DFT results

With r²SCAN, we obtain for tetragonal Sr₂IrPt₃Ge₄ (space group P4̄m2) a density of states within about 0.4 eV of the Fermi level of 0.422 states/eV per atom.